Formula	System	Method	Remark	Result
bare α-Al2O3(0001)	recoil ejection of O from the surface, kick 50° from the outward normal at a random open azimuth to the O atom, which has 3 O-Al bonds to the surface and lies 0.14 Å below the highest atom, 1.37 nm² cell at 0 K	r2SCAN molecular dynamics	not checked against measurements	estimated final outward KE of ejected O following a recoil of 15.08 eV 1.40 eV; estimated final outward KE of ejected O following a recoil of 16.24 eV 2.72 eV; estimated final outward KE of ejected O following a recoil of 20.96 eV 5.83 eV
fluorinated anatase TiO2(001), with 4.7 terminal F per nm²	recoil ejection of O from the surface, PKA: O with 2 O–Ti bonds to the surface, depth from topmost atom: 0.91 Å, direction: outward normal, cell: 1.28 nm², temperature: 0 K	r2SCAN molecular dynamics	not checked against measurements	estimated final outward KE of ejected O following a recoil of 10.52 eV 0.28 eV; estimated final outward KE of ejected O following a recoil of 12.69 eV 2.87 eV
bare rutile SnO2(110)	recoil ejection of O from the surface, PKA: outermost O, 2 O-Sn bonds to the surface, polar angle 50° from the outward normal, random unblocked azimuth, 1.29 nm² cell, 0 K	r2SCAN molecular dynamics	not checked against measurements	estimated final outward KE of ejected O following a recoil of 7.515 eV 0.12 eV; estimated final outward KE of ejected O following a recoil of 8.709 eV 0.60 eV; estimated final outward KE of ejected O following a recoil of 12.5 eV 2.25 eV
initially clean Al(110) with 26.7 O atoms added per nm²	recoil ejection of O from the surface, 0.90 nm² slab at 0 K, outermost O launched along the outward normal, 2 bonds to substrate Al	r2SCAN molecular dynamics	not checked against measurements	estimated final outward KE of ejected O following a recoil of 10.57 eV 0.25 eV; estimated final outward KE of ejected O following a recoil of 12.87 eV 2.99 eV
initially bare cubic TaN(100), then modified (N replaced by O: 1.3 per nm²)	recoil ejection of O from the surface, kick along the outward normal to the O atom, which has 1 O-Ta bond to the surface and is outermost, 0.77 nm² cell at 0 K	r2SCAN molecular dynamics	not checked against measurements	estimated final outward KE of ejected O following a recoil of 9.049 eV 0.10 eV; estimated final outward KE of ejected O following a recoil of 12.59 eV 3.79 eV